Simulation summary

formula & space group & case & method & remark & result \\
\hline
vanadia & C2/m & Mo$_{\mathrm{V}}$ & r2SCAN+rVV10 with HSE06 band edges & further charges may be stable & no-phonon line energy for hole trapping by the defect in charge state 0 2.53 eV; Franck–Condon relaxation energy on hole trapping by the 0 charge state 0.44 eV; average phonon energy ⟨ħω⟩ for hole trapping at a defect of charge 0 89 meV; lower limit on the Huang–Rhys factor for hole capture by a center of charge 0 4.9; classical activation barrier to radiationless hole capture at a centre of charge 0 2.52 eV; emission peak energy for radiative hole capture in charge state 0 2.09 eV \\
Mn$_{3}$Ni$_{2}$O$_{8}$ (31-1) & C2/m & O termination above MnO$_{2}$ & r2SCAN+U & - & outward displacement of the outermost O atoms relative to the slab centre -0.08 Å \\
In$_{2}$AuEu & Cmcm & - & r2SCAN & - & E$_{f}$ -0.65 eV/atom \\
sodium hydroxide & P2$_{1}$/m & neutral Vac$_{\mathrm{O}}$, at the O-rich extreme & r2SCAN+rVV10 & Another defect let the crystal relax to a form that is 4 meV per atom lower, so the crystal is unstable at 0 K, and these numbers are for the undistorted form & ΔE$_{f}$ without atomic relaxation 5.00 eV; net moment change 0.0 μ_B \\
GaZn$_{2}$O$_{2}$N & Cmc2$_{1}$ & Si$_{\mathrm{Ga}}$, in equilibrium with the host's decomposition products & r2SCAN with HSE06 band edges & - & ΔH$_{f}$ (E$_{F}$ = E$_{VBM}$ + E$_{g}$/2) -0.79 eV \\
Ag$_{2}$GeS$_{3}$ & Cmc2$_{1}$ & P$_{\mathrm{S}}$, crystallographic site 4a located at 0, 0.36, 0.83 & r2SCAN with HSE06 band edges & further charges may be stable & number of unpaired electrons per defect of charge +1 0.00; number of unpaired electrons per defect of charge 0 1; number of unpaired electrons per defect of charge -1 0.00 \\
Al$_{2}$CaSiO$_{6}$ & Cc & Vac$_{\mathrm{Si}}$ & r2SCAN with HSE06 band edges & further charges may be stable & number of unpaired electrons per defect of charge -4 0.00 \\
monoclinic hafnium dioxide & - & nearest-neighbor La$_{\mathrm{Hf}}$–W$_{\mathrm{Hf}}$ pair & HSE06 & - & E(-/2-) - E$_{VBM}$ 5.03 eV; E$_{CBM}$ - E(-/2-) 0.66 eV \\
AlGaZnO$_{4}$ & Imma & Vac$_{\mathrm{Al}}$ & r2SCAN with HSE06 band edges & - & number of unpaired electrons per defect of charge -2 1; number of unpaired electrons per defect of charge -3 0.00 \\
TiSr$_{6}$O$_{8}$ & Fm-3m & Nb$_{\mathrm{Ti}}$ & HSE06 & further charges may be stable & E(+/0) - E$_{VBM}$ 4.09 eV; E$_{CBM}$ - E(+/0) 0.66 eV \\
HgCu$_{2}$SiSe$_{2}$S$_{2}$ & Fmm2 & F$_{\mathrm{S}}$ & HSE06 & - & E(+/-) - E$_{VBM}$ 1.19 eV; E$_{CBM}$ - E(+/-) 0.13 eV \\
Sn$_{2}$H$_{3}$CPO$_{3}$Cl$_{2}$ (01-1) & P-1 & H (out of SnH) termination above HC (out of HCOCl), Sn, H, O, half a plane of P$_{2}$O$_{2}$, OCl (out of HCOCl), Cl, Sn (out of SnH) and SnH, from the bulk band edges & r2SCAN+rVV10 & - & E$_{vac}$ − E$_{VBM}$ 5.58 eV \\
TbV4Fe8 & I4/mmm & (101) surface, ending in V over 4 Fe and, on the other side, ending in Fe over TbV2Fe2 & r2SCAN & - & average surface energy of the two slab faces 2.40 J/m²; mean tensile surface stress τ (in-plane average) 0.9 N/m \\
InCd$_{2}$AgS$_{4}$ (001) & Cm & Cd termination above S, from the bulk band edges & r2SCAN+rVV10 & - & electron affinity 4.71 eV \\
Nb$_{4}$Sr$_{3}$O$_{12}$ (211) & Im-3 & 2 O (out of 3 O) termination above SrNb$_{2}$O$_{2}$ and, on the other side, O (out of 3 O) termination above O & r2SCAN & - & average surface energy of the two slab faces 1.55 J/m²; mean tensile surface stress τ (in-plane average) -0.5 N/m \\
BeCu$_{2}$SiSe$_{4}$ & I-42m & self-trapped hole (STH) & r2SCAN & no self-trapped carrier was found & self-trapping energy E$_{ST}$ 0.00 eV \\